Calculated properties

[binary-encounter-Bethe (BEB) theory on G0W0 levels//ωB97X-D3(BJ)] gaseous Si(O)H(OH), name: hydrido(hydroxo)oxosilicon (remark: not checked against measurements): electron kinetic energy at the ionisation cross-section peak (E_peak) = 84 eV
[binary-encounter-Bethe (BEB) theory on G0W0 levels//ωB97X-D3(BJ)] gaseous GeH2(GeH3), name: (germyl)dihydridogermanium (remark: not checked against measurements): electron kinetic energy at the ionisation cross-section peak (E_peak) = 54 eV
[binary-encounter-Bethe (BEB) theory on G0W0 levels//ωB97X-D3(BJ)] gaseous GaH2(NHMe), name: dihydrido(methylamido)gallium (remark: not checked against measurements): electron kinetic energy at the ionisation cross-section peak (E_peak) = 75 eV
[binary-encounter-Bethe (BEB) theory on G0W0 levels//ωB97X-D3(BJ)] gaseous AlMe3(NHMe2), name: (dimethylamine)trimethylaluminium (remark: not checked against measurements): electron kinetic energy at the ionisation cross-section peak (E_peak) = 69 eV
[binary-encounter-Bethe (BEB) theory on G0W0 levels//ωB97X-D3(BJ)] gaseous Sn(Me-amd)2, name: bis(N,N'-dimethylacetamidinato)tin (remark: not checked against measurements): electron kinetic energy at the ionisation cross-section peak (E_peak) = 70 eV
[binary-encounter-Bethe (BEB) theory on G0W0 levels//ωB97X-D3(BJ)] gaseous Si(nBu)Cl2, name: butyldichlorosilicon (remark: not checked against measurements): electron kinetic energy at the ionisation cross-section peak (E_peak) = 69 eV
[binary-encounter-Bethe (BEB) theory on G0W0 levels//ωB97X-D3(BJ)] gaseous InMeF2, name: difluoro(methyl)indium (remark: not checked against measurements): electron kinetic energy at the ionisation cross-section peak (E_peak) = 99 eV
[binary-encounter-Bethe (BEB) theory on G0W0 levels//ωB97X-D3(BJ)] gaseous GaH3, name: gallium trihydride (remark: not checked against measurements): electron kinetic energy at the ionisation cross-section peak (E_peak) = 69 eV
[binary-encounter-Bethe (BEB) theory on G0W0 levels//ωB97X-D3(BJ)] gaseous ZnMe2(NCMe), name: (acetonitrile)dimethylzinc (remark: not checked against measurements): electron kinetic energy at the ionisation cross-section peak (E_peak) = 78 eV
[binary-encounter-Bethe (BEB) theory on G0W0 levels//ωB97X-D3(BJ)] gaseous SnH2Et2, name: diethyldihydridotin (remark: not checked against measurements): electron kinetic energy at the ionisation cross-section peak (E_peak) = 66 eV
[binary-encounter-Bethe (BEB) theory on G0W0 levels//ωB97X-D3(BJ)] gaseous AsH2(NHtBu), name: (tert-butylamino)arsine (remark: not checked against measurements): electron kinetic energy at the ionisation cross-section peak (E_peak) = 70 eV
[binary-encounter-Bethe (BEB) theory on G0W0 levels//ωB97X-D3(BJ)] gaseous SbCl2(NiPr2), name: dichloro(diisopropylamido)antimony (remark: not checked against measurements): electron kinetic energy at the ionisation cross-section peak (E_peak) = 70 eV
[binary-encounter-Bethe (BEB) theory on G0W0 levels//ωB97X-D3(BJ)] gaseous SbH, name: antimony monohydride (remark: not checked against measurements): electron kinetic energy at the ionisation cross-section peak (E_peak) = 47 eV
[binary-encounter-Bethe (BEB) theory on G0W0 levels//ωB97X-D3(BJ)] gaseous SnH3Cl, name: chlorotrihydridotin (remark: not checked against measurements): electron kinetic energy at the ionisation cross-section peak (E_peak) = 60 eV
[binary-encounter-Bethe (BEB) theory on G0W0 levels//ωB97X-D3(BJ)] gaseous PH2I, name: iodophosphine (remark: not checked against measurements): electron kinetic energy at the ionisation cross-section peak (E_peak) = 55 eV
[binary-encounter-Bethe (BEB) theory on G0W0 levels//ωB97X-D3(BJ)] gaseous AlH2(PH3), name: dihydrido(phosphine)aluminium (remark: not checked against measurements): electron kinetic energy at the ionisation cross-section peak (E_peak) = 52 eV
[binary-encounter-Bethe (BEB) theory on G0W0 levels//ωB97X-D3(BJ)] gaseous BF(OH)2, name: fluorodihydroxyborane (remark: not checked against measurements): electron kinetic energy at the ionisation cross-section peak (E_peak) = 102 eV
[binary-encounter-Bethe (BEB) theory on G0W0 levels//ωB97X-D3(BJ)] gaseous In(EtCp)Me2, name: (ethylcyclopentadienyl)dimethylindium (remark: not checked against measurements): electron kinetic energy at the ionisation cross-section peak (E_peak) = 71 eV